Q: What does MACE-MPA-0 (machine-learned potential) give for RbOs2O6 in Fd-3m (-2.25% biaxial strain in the (001) plane, other dimensions held)?
A: The elastic strain energy is 12.90 meV/atom and the ⟨σ_∥⟩ (tension positive) is -6.369 GPa.

Q: What does GFN1-xTB (tight binding) give for gray tin (elemental tin) ((001) plane strained biaxially by +0.75%)?
A: The elastic strain energy is 0.710 meV/atom and the ⟨σ_∥⟩ (tension positive) is 0.433 GPa.

Q: What does MACE-MPA-0 (machine-learned potential) give for monoclinic Y2GeSiO7 in Pm, no. 6 ((001) plane strained biaxially by +1%)?
A: The elastic strain energy is 1.665 meV/atom and the ⟨σ_∥⟩ (tension positive) is 1.900 GPa.

Task: estimate the optB88-vdW result for ZrBr3 in P63/mcm (+2.4% biaxial strain in the (11-20) plane, other dimensions held).
Answer: elastic strain energy 6.327 meV/atom and ⟨σ_∥⟩ (tension positive) 1.212 GPa

Q: What does MEAM (force field) give for CaF2-type platinum dialuminide ((001) plane strained biaxially by -2%)?
A: The elastic strain energy is -33.65 meV/atom and the ⟨σ_∥⟩ (tension positive) is 9.386 GPa.

Task: estimate the PBEsol result for hexagonal sodium tetrafluoroscandate in P-6, no. 174 ((11-20) plane strained biaxially by +2%).
Answer: elastic strain energy 3.759 meV/atom and ⟨σ_∥⟩ (tension positive) 2.864 GPa

Task: estimate the CHGNet 0.3.0 (machine-learned potential) result for rhombohedral tetraaluminium tricarbide ((0001) plane strained biaxially by +1.5%).
Answer: elastic strain energy 5.193 meV/atom and ⟨σ_∥⟩ (tension positive) 4.402 GPa

Q: What does rev-vdW-DF2 give for hexagonal WMoS4 in P-6m2, no. 187 ((0001) plane strained biaxially by +2%)?
A: The elastic strain energy is 12.60 meV/atom and the ⟨σ_∥⟩ (tension positive) is 5.372 GPa.